Computed values

1. amorphous 4:2:3 indium-gallium-zinc oxide, In atom (bonded to 5 O at 2.03 to 2.19 Å), defect-free, melt-quenched sample 4: r²SCAN with semicore states (remark: such values missed their lab check, which had only other elements; a learned potential made the glass; the sign means little, as η is near 1) ¹¹⁵In nuclear quadrupole coupling constant (C_Q) 386 MHz
2. H-passivated Si(100)-2×1 with each dimer atom bonded to one H, reaction PCl3 → PCl2* + Cl*, A = 1.18 nm², P = 10 Pa: transition-state theory on HSE06-D3(BJ)//r²SCAN+rVV10 (remark: r2SCAN+rVV10 missed its lab check on sticking probabilities; with estimated vibrations) common logarithm of the forward reaction rate coefficient (per second, from the adsorbed state) at 250 °C -2.4
3. clean Mo(110), C atom (bonded to H and 2 C, and to 3 Mo of the surface; one of 2 alike) of intact adsorbed MgCp2, adsorption density 0.89 nm⁻²: r²SCAN ΔSCF on r²SCAN+rVV10 geometries (remark: not checked against measurements; partly dissociated, with a bond stretched by over 18%) core-level C 1s binding-energy shift (relative to C bonded to H, 2 C and Mg in gaseous MgCp2, after adding the adsorbate-free surface's work function) -0.71 eV, initial-state part of the C 1s shift (relative to C bonded to H, 2 C and Mg in gaseous MgCp2, after adding the adsorbate-free surface's work function) 2.17 eV, final-state (screening) part of the C 1s shift (relative to C bonded to H, 2 C and Mg in gaseous MgCp2, after adding the adsorbate-free surface's work function) -2.88 eV
4. unsupported (100) nanosheet comprising 2 cationic layers of orthorhombic Pca21-HfO2, polar axis ∥ c, adsorbate-free: r²SCAN on r²SCAN+rVV10 geometries (remark: not checked against measurements; the film left that phase as it relaxed, and what it became depends on the search) slab energy in excess of the bulk crystal divided by the total area of both surfaces 1.475 J m⁻², total energy relative to the bulk m-phase (P21/c) 1224.8 meV per cation, absolute vacuum-level difference between the two surfaces 0.00 eV
5. an extra Ru atom in amorphous Al3O3N, charge +3, mean over cells' lowest sites: r²SCAN (remark: this method missed its lab check; a learned potential made the glass) shortest interatomic distance from Ru 1.92 angstrom
6. hexagonal wurtzite AlN, (0001) film, +1% epitaxial strain: PBEsol (remark: not checked against measurements) basal-plane static dielectric constant at fixed strain 8.42, low-frequency dielectric constant for E ∥ c, clamped cell 10.02
7. gas-phase reaction SiBr2I2 → SiBr2 + I2: CCSD(T)//PBE0-D3(BJ) (remark: not checked against measurements) molar reaction enthalpy at 298 K 279.0 kJ/mol
8. clean Cu(111), bis(ethylcyclopentadienyl)ruthenium adsorbed on a full inhibitor layer of aniline (bound by aniline → C6H6N* + ½ H2; 5.4 per nm²), less one molecule per cell,, A = 1.48 nm² per cell: r²SCAN+rVV10 (remark: not checked against measurements) molecular adsorption energy (negative if bound) -0.67 eV
9. amorphous In-Ga-Zn oxide (In:Ga:Zn = 3:1:1), O atom (bonded to 1 In, 1 Ga and 1 Zn; 3.54 Å from the defect) at an O vacancy holding one H (charge +1; as H on metal; the missing O was bonded to 2 In and 2 Zn; nearest metals Zn at 1.8 Å, In at 2.2 Å, Zn at 2.6 Å, In at 3.1 Å and Ga at 3.1 Å): r²SCAN (remark: such values missed their lab check; a learned potential made the glass) ¹⁷O quadrupolar coupling constant C_Q -2.74 MHz, quadrupole asymmetry parameter η 0.62
10. ring-C6 adsorbed on Al/Ir-terminated IrAl(110), ring-C6: a ring of bare carbon atoms: rev-vdW-DF2 nearest surface Al distance from adsorbate C 2.08 angstrom, nearest surface Ir distance from adsorbate C 2.10 angstrom, max. C-C bond length (adsorbate) 1.49 angstrom
11. non-crystalline Ga2O3, Ga atom (bonded to 5 O at 1.85 to 2.15 Å) (the lower in coupling of 2 such), defect-free, melt-quenched sample 2: r²SCAN (remark: such values missed their lab check; a learned potential made the glass) quadrupole interaction constant C_Q of the ⁷¹Ga nucleus -21.2 MHz, quadrupole asymmetry parameter η 0.79
12. amorphous 2:1:2 indium-gallium-zinc oxide, Zn atom (bonded to 4 O; 2.59 Å from the defect) at interstitial H (charge -1; as a hydroxyl; nearest metals Zn at 2.6 Å, In at 2.7 Å, In at 2.7 Å, Zn at 2.9 Å and In at 2.9 Å): LAK on r²SCAN geometries (remark: such values missed their lab check; a learned potential made the glass; it may ionize in a larger cell; metals trap two of the electrons, and in HSE06 such forms are almost never as stable as charge +1) ⁶⁷Zn NQCC (C_Q) 31.9 MHz
13. gas-phase dissociation SeMe(vinyl)⁺ → Se(vinyl)⁺ (rearranged) + CH3: ωB97M-V//ωB97X-D3(BJ) (remark: not checked against measurements; a ground state's spin is unsure) dissociation energy at 0 K 3.11 eV
14. gas-phase dissociative ionization e⁻ + HfMe(NMe2)2 → Hf(NMe2)2 + CH3⁺ + 2 e⁻: r²SCAN-D4//ωB97X-D3(BJ) (remark: not checked against measurements) thermochemical onset at 0 K 13.33 eV
15. Pca2_1 HfO2:(Al,Ce) with 12.5% Al and 6.25% Ce on the cation sublattice and 3.12% charge-compensating V_O on the O sublattice, zero stress, single Hf26Al4Ce2O62 SQS, single domain, axis 1 ∥ long axis, axis 3 ∥ P (fluorite reference): LDA (remark: not checked against measurements; uncertain, as one strain is very soft) piezoelectric tensor component d33 -7.2 pm/V, piezoelectric tensor component d31 1.0 pm/V, piezoelectric tensor component d32 -2.6 pm/V, piezoelectric tensor component d15 2.6 pm/V, piezoelectric tensor component d24 10.7 pm/V
16. the reaction Al(hfac)(CH3)2* → Al(CH3)2* + hfac* on Al-terminated θ-CuAl2(001), hfac: hexafluoroacetylacetonate: harmonic transition-state theory on rev-vdW-DF2 (remark: this method missed its lab check on barriers) log10 of the forward rate constant in s⁻¹ at 200 °C 5.2, log10 of the forward rate constant in s⁻¹ at 300 °C 6.6, log10 of the forward rate constant in s⁻¹ at 400 °C 7.5, log10 of the probability of reaction per surface impingement from the gas at 300 °C 0.0
17. Pbcn ZrO2 (011) slab in vacuum (8 cation layers), Miller indices referred to a 5.0 × 5.6 × 5.2 Å cell, 3 H2O adsorbed per 38 Å² surface cell on each side: PBEsol on r²SCAN+rVV10 geometries (remark: the same calculation in r2SCAN+rVV10 missed its lab check; the Pbcn crystal isn't quite a minimum) γ_surf (mean of both faces, relative to the crystal and free H2O at 0 K) -0.20 J m⁻²
18. gas-phase dissociative electron attachment e⁻ + Nb(O)Me → NbMe⁻ + O: B2GP-PLYP-D3(BJ)//ωB97X-D3(BJ) (remark: not checked against measurements; a ground state's spin is unsure; spin-contaminated) thermochemical onset at 0 K 7.22 eV
19. an O vacancy with added S near the interface of amorphous SiO2 on amorphous InGaZnO4, 0.8 Å into the amorphous InGaZnO4 from interface 1: HISS (remark: one site in one model; a metastable level in HSE06; the glass itself may hold the carrier; the same calculation in HSE06 missed its lab check) (+2/+1) charge transition level above the VBM of amorphous InGaZnO4 2.87 eV
20. amorphous 1:1:2 indium-gallium-zinc oxide, O atom (bonded to 2 In, 1 Ga and 1 Zn; 3.85 Å from the defect) at interstitial H (charge -1; as H on metal; nearest metals Zn at 1.7 Å, Ga at 1.7 Å, Zn at 2.9 Å, Zn at 3.0 Å and In at 3.3 Å): r²SCAN (remark: not checked against measurements; a learned potential made the glass; usually not the lowest form at this charge; includes a lasting rearrangement of the glass; without the cell's charged background, about 0.2 eV higher per unit of positive charge; with the core hole its sign may differ) O 1s BE shift (initial state only) vs. mean O BE of the defect-free film 0.22 eV, initial-state O 1s core-level binding energy shift relative to the same atom in the defect-free structure -0.15 eV
21. the bcc Mo(110) / 7.2 O atoms per nm² / hcp Ru(0001) junction, listed from the bottom up, matched at 14:15 surface cells, strained by up to 1.4%, each crystal's close-packed rows turned from the last one's by 11°: LAK + Landauer transport (remark: the same calculation in r2SCAN missed its lab check on sharp joins of pure metals; an idealized interface) ASR (area-specific resistance) 1.58 fΩ m², mean electron reflectivity seen from the lower Mo 62.1 %, R̄ (incident from top Ru) 74.3 %, Landauer conductance per unit area 0.4317 ×10¹⁵ S/m²
22. zero-bias MIM junction of FE Hf0.5Zr0.5O2(001) (Pca2_1) with Ta(110) on both sides, 8 cation planes thick, ordered alloy, bcc Ta strained to fit the film, abrupt single-domain model, polarization counted from cubic fluorite, planes counted from the interface that the polarization points away from: r²SCAN+rVV10 (remark: not checked against measurements) mean Bader charge per cation in cation plane 1 2.38 e, mean Bader charge per cation in cation plane 2 2.67 e, mean Bader charge per cation in cation plane 3 2.67 e, mean Bader charge per cation in cation plane 4 2.67 e, mean Bader charge per cation in cation plane 5 2.67 e, mean Bader charge per cation in cation plane 6 2.67 e
23. gas-phase dissociation CuMe⁻ → Cu + CH3⁻: ωB97M-V//ωB97X-D3(BJ) (remark: not checked against measurements) dissociation energy at 0 K 2.71 eV
24. first transition state in the aqueous cleavage of the Si-Si bond of Si(OH)F2-SiH3 (a cluster model of silicon) by HF, 3 further explicit waters, etchant at 1 mol/L, associative path; at this point: Si-F forms and 2 H transfers: ωB97M-V/SMD//B3LYP-D4 Wiberg index of the scissile Si–Si bond to the leaving group 0.92, intrinsic atomic orbital (IAO) charge on the Si center 1.61 e, IAO charge on the leaving Si 0.35 e, bond order (Wiberg) of the nascent Si–F bond 0.17
25. Ti vacancy in a stack of monoclinic HfO2(010) between TiN(001) electrodes with 3.7 more O per nm², 4.2 Å into the electrode, measured from interface 1, bonded to 6×N, 9.4×10¹³/cm²: HSE06 (remark: one site in one model; a hybrid's energy for a metal is a doubtful reference; not checked against measurements) formation energy at the electrode's Fermi level (against hcp Ti) 2.81 eV
26. Pt_3 cluster on the clean GaAs(110) surface, lowest energy found, reactions with the surface allowed: PBEsol (remark: the same calculation in r2SCAN+rVV10 missed its lab check; it reacts with the surface, and a lower structure may well be missing; the program warned about an electronic state) average binding energy per atom of the supported cluster, free-atom reference (positive = bound) 6.19 eV
27. (101) face of alpha-cristobalite SiO2 carrying 4.9 hydroxyls per square nanometre as single silanols, N atom (in C4H12NSi; bonded to H, C and Si; accepting an H bond from O, donating an H bond to O) of the adsorbed product of the step O-H* + SiH2(NHtBu)2 → O-SiH2(NHtBu)* + tBuNH2, adsorption density 0.61 nm⁻²: r²SCAN+rVV10 (remark: the product may have lower forms) interatomic distance between bonded N and H atoms 1.02 angstrom, interatomic distance between bonded N and C atoms 1.49 angstrom, interatomic distance between bonded N and Si atoms 1.74 angstrom, accepted H-bond length (H···acceptor, O donor) 1.69 angstrom, H···O distance as donor D in D–H···O 2.19 angstrom, vertical offset Δz from the highest non-H atom of the pre-adsorption surface 1.4 angstrom
28. gas-phase reaction CH2CHCHCCH2 → CH2CHCHCCH + H: optB88-vdW//PBE0-D3(BJ) molar reaction enthalpy at 298 K 347.1 kJ/mol
29. F/InP(110) with 4.1 F atoms nm⁻² adsorbed on the originally clean surface, removal of one surface atom as PF3(g), surface area of 1.47 nm² per cell: HSE06//r²SCAN+rVV10 (remark: not checked against measurements; a rebuilt layer, which a real surface needn't reach; an upper bound) energy cost of removal at the easiest site found, with any ligands abstracted from the surface 0.39 eV
30. gaseous ReO(NMe2)⁺, quartet, cation of: (dimethylamido)oxorhenium: ωB97M-V//ωB97X-D3(BJ) (remark: the doublet is spin-contaminated, so the true gap may differ much) doublet–quartet electronic energy gap (E_D − E_Q) 0.33 eV
31. Al2O3, O primary knock-on atom (PKA), corundum structure, PKA coordinated by 4 Al, 190-atom supercell, T = 0 K, recoil direction about 3° from [0001] and 49° from the direction to a bonded neighbor, impact parameter 0.3 Å with the O atom 4.3 Å ahead, single trajectory at a PKA energy of 35.7 eV: r²SCAN molecular dynamics PKA displacement magnitude Δr(t = 2.74 fs) 0.56 angstrom, PKA displacement magnitude Δr(t = 3.88 fs) 0.78 angstrom, PKA displacement magnitude Δr(t = 5.69 fs) 1.12 angstrom, PKA displacement magnitude Δr(t = 8.42 fs) 1.56 angstrom, PKA displacement magnitude Δr(t = 12.56 fs) 2.10 angstrom, PKA displacement magnitude Δr(t = 18.56 fs) 2.76 angstrom
32. the aqueous equilibrium [Zr(OH)2(H2O)6]²⁺ + H3PO4 ⇌ [Zr(H2PO4)(OH)(H2O)6]²⁺ + H2O, ligand, in any protonation state: phosphate: PBE0-D3(BJ)/SMD//B3LYP-D4 with no outer waters (remark: not checked against measurements, and ωB97M-V/SMD's mean absolute error on binding constants is 8.1 log units) log_10 K (25 °C) 6.8